DFT results

DFT (r2SCAN) predicts that the substitutional-interstitial Mn-H pair (Mn on the Mo site) in Mo in Im-3m (supercell size: 108 sites) (remark: not checked against measurements; the functionals find different magnetic states; this functional magnetizes the host in some of these cells, perhaps spuriously) has an E$_b$ of the most stable configuration found (E$_b$ > 0 for attraction) of 0.276 eV.